DFT results

AgIrTe4 (P2/m, #10) / r2SCAN+rVV10 / single-crystal elastic constant C11 68.9 GPa / single-crystal elastic constant C12 34.9 GPa / single-crystal elastic constant C13 16.3 GPa / single-crystal elastic constant C22 134 GPa / single-crystal elastic constant C23 26.4 GPa / single-crystal elastic constant C33 74.2 GPa
Ba6Rh2As (C2/m, #12) / r2SCAN+rVV10 / single-crystal elastic constant C46 -7.6 GPa
AgGa5Al2 (P1, #1) / r²SCAN / single-crystal elastic constant C44 24.1 GPa / single-crystal elastic constant C55 25.6 GPa / single-crystal elastic constant C66 18.4 GPa / single-crystal elastic constant C14 -4.8 GPa / single-crystal elastic constant C15 0.8 GPa / single-crystal elastic constant C16 7.1 GPa
NbRuIr2 (P4/mmm) / r²SCAN / single-crystal elastic constant C11 477 GPa / single-crystal elastic constant C12 247 GPa / single-crystal elastic constant C13 241 GPa / single-crystal elastic constant C33 494 GPa / single-crystal elastic constant C44 247 GPa / single-crystal elastic constant C66 255 GPa
LaVN2 (C2, #5) / r²SCAN / single-crystal elastic constant C11 214 GPa / single-crystal elastic constant C12 95.2 GPa / single-crystal elastic constant C13 90.5 GPa / single-crystal elastic constant C22 192 GPa / single-crystal elastic constant C23 102 GPa / single-crystal elastic constant C33 246 GPa
SmEr3S6 (P2_1/m, #11) / r²SCAN / single-crystal elastic constant C11 134 GPa / single-crystal elastic constant C12 38.9 GPa / single-crystal elastic constant C13 59.6 GPa / single-crystal elastic constant C22 141 GPa / single-crystal elastic constant C23 52.8 GPa / single-crystal elastic constant C33 146 GPa
La3ON2 (Immm, #71) / r²SCAN / single-crystal elastic constant C44 63.8 GPa / single-crystal elastic constant C55 77.0 GPa / single-crystal elastic constant C66 66.0 GPa
Mn3Fe2Sn(PO4)6 (P1) / r2SCAN+U / single-crystal elastic constant C45 5.4 GPa / single-crystal elastic constant C46 -1.7 GPa / single-crystal elastic constant C56 2.0 GPa
Zr4C2O (C2/m) / r²SCAN / single-crystal elastic constant C46 -24.9 GPa
IrSi2 (Cmce, #64) / r²SCAN / single-crystal elastic constant C44 84.3 GPa / single-crystal elastic constant C55 108 GPa / single-crystal elastic constant C66 107 GPa
CdBi2 (Pnnm) / r2SCAN+rVV10 (remark: elastically unstable) / single-crystal elastic constant C44 7.7 GPa / single-crystal elastic constant C55 -5.5 GPa / single-crystal elastic constant C66 19.3 GPa
Bi (Im-3m) / r2SCAN+rVV10 / single-crystal elastic constant C11 73.9 GPa / single-crystal elastic constant C12 52.8 GPa / single-crystal elastic constant C44 24.1 GPa
NiRu3Ga4 (Pmmm) / r²SCAN / single-crystal elastic constant C44 95.4 GPa / single-crystal elastic constant C55 99.7 GPa / single-crystal elastic constant C66 121 GPa
C12H18N4O6U (P-1, #2) / r2SCAN+rVV10 / single-crystal elastic constant C44 3.6 GPa / single-crystal elastic constant C55 13.3 GPa / single-crystal elastic constant C66 4.3 GPa / single-crystal elastic constant C14 2.1 GPa / single-crystal elastic constant C15 3.0 GPa / single-crystal elastic constant C16 -1.3 GPa
V7Mo (R-3m) / r²SCAN / single-crystal elastic constant C11 206 GPa / single-crystal elastic constant C12 148 GPa / single-crystal elastic constant C13 141 GPa / single-crystal elastic constant C33 218 GPa / single-crystal elastic constant C44 56.8 GPa / single-crystal elastic constant C14 30.8 GPa
Hf2Pt2AlBi (I-42d, #122) / r²SCAN / single-crystal elastic constant C11 214 GPa / single-crystal elastic constant C12 107 GPa / single-crystal elastic constant C13 103 GPa / single-crystal elastic constant C33 214 GPa / single-crystal elastic constant C44 72.6 GPa / single-crystal elastic constant C66 71.4 GPa
VO(SeO3)·H2O (P-1, #2) / r2SCAN+U+rVV10 / single-crystal elastic constant C44 26.7 GPa / single-crystal elastic constant C55 23.8 GPa / single-crystal elastic constant C66 31.2 GPa / single-crystal elastic constant C14 -7.6 GPa / single-crystal elastic constant C15 0.4 GPa / single-crystal elastic constant C16 6.1 GPa
La2Ir3AgAs4 (P-4m2, #115) / r²SCAN / single-crystal elastic constant C11 206 GPa / single-crystal elastic constant C12 95.9 GPa / single-crystal elastic constant C13 112 GPa / single-crystal elastic constant C33 209 GPa / single-crystal elastic constant C44 54.9 GPa / single-crystal elastic constant C66 38.4 GPa
ZrV2O6 (Cm, #8) / r2SCAN+U / single-crystal elastic constant C11 306 GPa / single-crystal elastic constant C12 96.8 GPa / single-crystal elastic constant C13 130 GPa / single-crystal elastic constant C22 305 GPa / single-crystal elastic constant C23 108 GPa / single-crystal elastic constant C33 248 GPa
ZrNi4B (P6/mmm, #191) / r²SCAN / single-crystal elastic constant C11 347 GPa / single-crystal elastic constant C12 126 GPa / single-crystal elastic constant C13 148 GPa / single-crystal elastic constant C33 367 GPa / single-crystal elastic constant C44 81.1 GPa
Sr2Pt6AlB (R-3m, #166) / r²SCAN / single-crystal elastic constant C11 195 GPa / single-crystal elastic constant C12 87.9 GPa / single-crystal elastic constant C13 113 GPa / single-crystal elastic constant C33 190 GPa / single-crystal elastic constant C44 52.4 GPa / single-crystal elastic constant C14 -15.5 GPa
CsBSe3 (P21/c) / r2SCAN+rVV10 / single-crystal elastic constant C46 -0.2 GPa
Ni3AsSe (Pmc2_1, #26) / r²SCAN (remark: elastically unstable) / single-crystal elastic constant C44 39.1 GPa / single-crystal elastic constant C55 -13.3 GPa / single-crystal elastic constant C66 10.2 GPa
CoGaWO6 (P4_2nm, #102) / r2SCAN+U / single-crystal elastic constant C11 316 GPa / single-crystal elastic constant C12 217 GPa / single-crystal elastic constant C13 158 GPa / single-crystal elastic constant C33 492 GPa / single-crystal elastic constant C44 129 GPa / single-crystal elastic constant C66 225 GPa
CaTi2TeO8 (C2/m, #12) / r²SCAN / single-crystal elastic constant C46 3.4 GPa
ScMn2 (Cmcm, #63) / r²SCAN / single-crystal elastic constant C44 51.5 GPa / single-crystal elastic constant C55 59.3 GPa / single-crystal elastic constant C66 56.9 GPa
PtS4F (P-1) / r2SCAN+rVV10 / single-crystal elastic constant C11 98.3 GPa / single-crystal elastic constant C12 14.3 GPa / single-crystal elastic constant C13 9.5 GPa / single-crystal elastic constant C22 136 GPa / single-crystal elastic constant C23 10.6 GPa / single-crystal elastic constant C33 15.8 GPa
C10H8N2O (P-1, #2) / r2SCAN+rVV10 / single-crystal elastic constant C11 19.9 GPa / single-crystal elastic constant C12 6.9 GPa / single-crystal elastic constant C13 5.0 GPa / single-crystal elastic constant C22 22.0 GPa / single-crystal elastic constant C23 5.6 GPa / single-crystal elastic constant C33 29.2 GPa
Na2Mn2(C2O4)3·2H2O (P2_1/c, #14) / r2SCAN+U+rVV10 / single-crystal elastic constant C44 5.4 GPa / single-crystal elastic constant C55 9.6 GPa / single-crystal elastic constant C66 14.6 GPa / single-crystal elastic constant C15 6.5 GPa / single-crystal elastic constant C25 6.6 GPa / single-crystal elastic constant C35 4.6 GPa
C2H4Li2N2O6S (P2_1/c, #14) / r2SCAN+rVV10 / single-crystal elastic constant C11 86.0 GPa / single-crystal elastic constant C12 35.9 GPa / single-crystal elastic constant C13 28.6 GPa / single-crystal elastic constant C22 52.7 GPa / single-crystal elastic constant C23 29.1 GPa / single-crystal elastic constant C33 51.9 GPa
Sr2Rh4Ge3Sb (P-4m2, #115) / r²SCAN / single-crystal elastic constant C11 164 GPa / single-crystal elastic constant C12 83.8 GPa / single-crystal elastic constant C13 92.6 GPa / single-crystal elastic constant C33 154 GPa / single-crystal elastic constant C44 47.7 GPa / single-crystal elastic constant C66 45.8 GPa
KHg(SCN)3 (P2_1/m, #11) / r²SCAN / single-crystal elastic constant C46 1.1 GPa